Simulation summary

hydrogenated amorphous silicon carbide (SiC:H) with 42% H (modelled as Si40C44H60), one Ar atom, at one cell's bottleneck, in a ring of 12 Si and 12 C atoms, centred 1.4 Å from the nearest atom of the undisturbed glass, closest contact Ar to H 2.23 Å, at the transition state by r2SCAN+rVV10 (remark: the glass is a bond-switching model) => Bader charge on Ar -0.04 e, Δr_max of the host atoms 1.01 angstrom, strain energy of the glass network 1.14 eV
hydrogenated a-Si containing 10 atomic percent hydrogen (represented by H12Si108), one Ar atom, lowest-energy interstitial site of one cell, centre 2.48 Å from the nearest pristine host atom, shortest contact with the host Ar···H 2.63 Å, static configuration by r2SCAN+rVV10 (remark: a learned potential made the glass) => Bader charge on Ar -0.03 e, Δr_max of the host atoms 0.18 angstrom, strain energy of the glass network 0.03 eV
CuAl2 (#140), Ar hopping between interstitial positions, highest saddle point for 3D diffusion, Ar coordinated by 4 Al and 2 Cu, host Al displaced from lattice sites by r²SCAN => Bader charge on Ar -0.40 e, argon atomic volume V from Bader partitioning 16.4 Å³
Al3Sc (Pm-3m), Ar trapped at a vacancy of Sc, Ar next to 12 Al by r²SCAN => Bader charge on Ar -0.36 e, argon atomic volume V from Bader partitioning 17.0 Å³
HfSiO4 in the amorphous state, one Ar atom, saddle-point configuration at one model cell's migration bottleneck, inside a ring containing 3 Hf, 4 Si and 7 O, centre 1.96 Å from the nearest atom of the guest-free glass, minimum guest–host distance 2.47 Å (Ar–O) by r2SCAN+rVV10 (remark: a learned potential made the glass; bonds of the glass change) => Bader charge on Ar -0.01 e, Δr_max of the host atoms 0.81 angstrom, strain energy of the glass network 1.11 eV
organosilicate glass (SiCOH) with CH2 as a quarter of its bridges (modelled as Si32C16O48H32), one Ar atom, at one cell's bottleneck, in a ring of 8 Si, 2 C and 6 O atoms, centred 1.72 Å from the nearest atom of the undisturbed glass, closest contact Ar to H 2.66 Å, at the transition state by r2SCAN+rVV10 (remark: the glass is a bond-switching model) => Bader charge on Ar 0.00 e, Δr_max of the host atoms 1.18 angstrom, strain energy of the glass network 0.46 eV
ZrO2 in the amorphous state, one Ar atom, lowest-energy interstitial site of one cell, centre 2.11 Å from the nearest pristine host atom, shortest contact with the host Ar···O 2.64 Å, static configuration by r2SCAN+rVV10 (remark: a learned potential made the glass; bonds of the glass change) => Bader charge on Ar -0.04 e, Δr_max of the host atoms 0.63 angstrom, strain energy of the glass network 0.53 eV
PSG with a 1:8 P:Si atomic ratio (modeled as Si32P4O74), one Ar atom, guest at the saddle point in one glass model's migration bottleneck, inside a ring with 9 Si and 9 O members, centred 1.56 Å from the nearest atom before gas insertion, tightest contact Ar to O 2.63 Å by r2SCAN+rVV10 (remark: the glass is a bond-switching model) => Bader charge on Ar -0.01 e, Δr_max of the host atoms 1.23 angstrom, strain energy of the glass network 1.02 eV